Crystal, System, Method, Remark, "Overall permeation barrier along the optimal minimum-energy path (MEP) through the glass, referenced to the isolated gas species [eV]", "Activation energy for diffusion, from the most stable site to the top of the easiest path through the glass [eV]"
GeSe₂ glass, "one CH4 molecule, at one supercell's bottleneck, with a closest H–Se contact of 2.51 Å and its centre 2.5 Å from the nearest atom of the empty host", r2SCAN on r2SCAN+rVV10 geometries, not checked against measurements; a learned potential made the glass, 1.14, 1.18